Computed values

r2SCAN gives Sb at the Σ5 (310)[001] symmetric tilt grain boundary in bcc Mo (one solute atom per 0.78 nm²) (remark: this method missed its lab check) a solute segregation energy to the lowest-energy site from a substitutional site in bulk Mo (negative if bound) of -0.81 eV.